DFT results

Formula, Symmetry, System, Functional, Remark, Result
Ni3Au, No. 44, under biaxial strain of +0.5% in the (010) plane, GGA-PBEsol, -, cell parameter a 2.680 Å; lattice constant b 8.378 Å; cell parameter along the c axis 4.366 Å; density 12.64 g/cm^3; mean nearest-neighbor separation 2.486 Å; shortest Au–X distance (X in the first shell) 2.548 Å
Cd3Al2O6, No. 160, -, MACE-MPA-0 (machine-learned potential), -, lowest Γ-point phonon frequency excluding acoustic modes (imaginary reported as negative) 22.05 cm⁻¹
InAlSb2, No. 115, -, GGA-PBEsol, -, volume 32 A^3/atom
CoNiSi, No. 156, -, revTPSS, -, density of electronic states g(E) within roughly 0.2 eV on either side of the Fermi level 0.644 states/eV per atom; spin polarisation near the Fermi level -10.47 %; max. atomic spin moment m_s 0.559 μ_B
Ge5C3, P-43m, +2% uniaxial strain along [001], r2SCAN meta-GGA, without LO-TO splitting, maximum zone-center phonon frequency (no LO-TO splitting) 610 cm⁻¹
CdZnS2, No. 156, under biaxial strain of +4.5% in the (0001) plane, GGA-PBE, -, cell parameter a 4.189 Å; cell parameter along the c axis 12.86 Å; density 4.111 g/cm^3; mean nearest-neighbor separation 2.453 Å; shortest S–X distance (X in the first shell) 2.354 Å; longest center-to-vertex distance in the S coordination polyhedron 2.572 Å
Be5Sc, No. 191, -, PW91, -, volume 10 A^3/atom
TiHf3O8, No. 65, -, B3LYP, -, theoretical E_gap 4.5 eV